formula, symmetry, case, method, surface energy σ [J/m²]
Ni2B, I4/mcm, "(332) face, NSP calculation", DFT (r2SCAN), 2.54